Computed values

* Sb₂AsS₂ (C2/m): HSE computed E_gap 0.68 eV
* KNa₃U₄O₁₂ (Im-3): r2SCAN+U largest local moment 0.93 Bohr magnetons, magnetisation μ0M 0.00 T, energy change from FM to the most stable non-FM ordering -12 meV per magnetic atom
* Li₃BiF₆ (Cc): r²SCAN magnetic moment per atom 0.00 Bohr magnetons per atom
* BaAgO₂Br (Fmmm): r2SCAN+rVV10 D_calc 5.74 g/cm³, E_coh per atom 4.03 eV per atom